DFT results

| compound | space group | case | method | surface energy γ [J m⁻²] | measured |
|---|---|---|---|---|---|
| (001)-oriented rock salt magnesium oxide surface | - | slab thickness = 8.5 Å | MACE-MPA-0 (machine-learned potential) | 0.74 | surface energy 1.15 J/m² (rock-salt, (001) face) |
| B20 RuGe | P213 | (001) surface, 9.6 Å film | LDA | 2.02 | - |